In$_2$ZnCu$_2$Se$_4$S (Cm) by r2SCAN => mean atomic volume 23.5 A^3/atom
Pt$_2$NiAl (P4/mmm) by HSEsol => computed electronic band gap 0.00 eV